{"compound": "Sr2InPO6", "space_group": "Fm-3m", "system": "(110) surface, 8.2 Å film", "method": "DFT-PBEsol", "calculated band gap [eV]": 0.16}
{"compound": "orthorhombic Au2O3(010)", "space_group": "Fdd2", "system": "d_slab = 6.4 Å", "method": "HSE06@PBE", "remark": "doubtful: the step to a band edge, which was taken from another method's bands, may not hold here", "calculated band gap [eV]": 0.90}